Calculated properties

DFT-HSE06 gives monoclinic Cd2Hg2S3Se3Zn2 (space group Cm) (remark: doubtful: it includes the strain energy of another functional's geometry) an energy of mixing from Cd2Hg4S3Se3 and Cd2Zn4S3Se3 in the Cm structure of 11.29 meV/atom.
SOGGA11-X gives monoclinic Cd2Hg3S3Se3Zn (space group Cm) (remark: doubtful: it includes the strain energy of another functional's geometry) an energy of mixing from Cd2Hg4S3Se3 and Cd2Zn4S3Se3 in the Cm structure of 13.52 meV/atom.